Computed values

- rhombohedral YAg$_{4}$Sn$_{3}$Te$_{8}$ in R-3m, (11-20)-oriented surface: r2SCAN meta-GGA surface energy 0.32 J/m2
- tetragonal ZrS in P4/nmm: r2SCAN+rVV10 theoretical band gap 0.00 eV; vs lab value: ZrS (NaCl type, Fm-3m): band gap = 0 eV (a metal, no gap)
- RbK₃Sc₃₆Zr₁₆O₈ in #187: r2SCAN meta-GGA (remark: the magnetic order is undecided) net moment 0.19 μB/atom
- Th4Ge3 in I-43d, (100) surface: r2SCAN meta-GGA surface energy 1.29 J/m2
- hexagonal Co$_{2}$Ir$_{3}$ in P6$_{3}$/mmc: r2SCAN meta-GGA volume 13.1 Å³/atom
- tetragonal ZnBe$_{4}$O$_{5}$ in I-4: r2SCAN meta-GGA density 3.93 g/cm³, energy above competing phases 58 meV/atom, cohesive energy 5.74 eV/atom
- monoclinic CuV$_{2}$O$_{6}$ in P2$_{1}$/c, (100)-oriented surface: r2SCAN meta-GGA surface energy 0.63 J/m2
- cubic TiMoTc$_{2}$ in Fm-3m: r2SCAN meta-GGA volume 14.8 Å³/atom